DFT results

| Compound | Symmetry | Functional | Enthalpy of formation [eV per atom] |
|---|---|---|---|
| Cl6 Nb1 Rb1 | C2/m, monoclinic | r2SCAN | -1.74 |